Simulation summary

Within DFT-r2SCAN, tetragonal LaYGa₂(110) (P4/mmm, tetragonal) (5.1 Å thick) is found to have a work function Φ of 2.96 eV. Within TM, rhombohedral La₂SbSe(112̄0) (R3̄m, rhombohedral) (8.9 Å thick) is found to have a work function Φ of 3.10 eV.